First-principles data

Q: What does r2SCAN give for bismuth incorporated on the tellurium sublattice in CdZn2STe2 (C222, no. 21) (dopant: Bi, 12.5%)?
A: The lattice constant a is 4.238 Å, the lattice parameter b is 7.121 Å, the unit-cell edge length c is 9.870 Å, the average nearest-neighbor distance at the 4-coordinate dopant site is 2.776 Å and the relative change in mean atomic volume is 0.404 %.